| Compound | Symmetry | Functional | Result |
|---|---|---|---|
| Ca7 Mn8 O48 Si17 | P1 | r2SCAN+U | energy relative to competing phases 48 meV per atom |
| Ac3 N8 Ta3 | P4/mbm | r2SCAN meta-GGA | energy relative to competing phases -70 meV per atom; density of states at the Fermi energy 0.09 per eV per atom |
| Ni15 O56 Pb1 Tl1 Y15 | R-3m | r2SCAN+U | energy relative to competing phases 70 meV per atom |
| Al2 Hg3 Li2 Mg2 S9 | P1 | r2SCAN+rVV10 | energy relative to competing phases 44 meV per atom |